First-principles data

Q: What does r²SCAN with spin–orbit coupling give for negative charge carriers (e⁻) in ordered CuBSe1.5S0.5 [C2]?
A: The Seebeck coefficient at 300 K (doping 1e+18 per cm³) is -397 μV/K, the Seebeck coefficient at 300 K (doping 1e+19 per cm³) is -209 μV/K, the Seebeck coefficient at 300 K (doping 1e+20 per cm³) is -94 μV/K and the Seebeck coefficient at 300 K (doping 1e+21 per cm³) is -37 μV/K.

Task: estimate the r²SCAN with spin–orbit coupling result for negative charge carriers (e⁻) in Ba3ZrTi2O9 [P-3m1].
Answer: Seebeck coefficient at 300 K (doping 1e+18 per cm³) -619 μV/K, Seebeck coefficient at 300 K (doping 1e+19 per cm³) -422 μV/K, Seebeck coefficient at 300 K (doping 1e+20 per cm³) -234 μV/K and Seebeck coefficient at 300 K (doping 1e+21 per cm³) -89 μV/K

Task: estimate the HSE06 with spin–orbit coupling result for negative charge carriers (e⁻) in PdSe6Br2 [P-1].
Answer: Seebeck coefficient at 300 K (doping 1e+18 per cm³) -641 μV/K, Seebeck coefficient at 300 K (doping 1e+19 per cm³) -442 μV/K, Seebeck coefficient at 300 K (doping 1e+20 per cm³) -248 μV/K and Seebeck coefficient at 300 K (doping 1e+21 per cm³) -84 μV/K

Task: estimate the r²SCAN with spin–orbit coupling result for electrons in PbPtF6 [R-3m].
Answer: Seebeck coefficient at 300 K (doping 1e+18 per cm³) -448 μV/K, Seebeck coefficient at 300 K (doping 1e+19 per cm³) -255 μV/K, Seebeck coefficient at 300 K (doping 1e+20 per cm³) -100 μV/K and Seebeck coefficient at 300 K (doping 1e+21 per cm³) -45 μV/K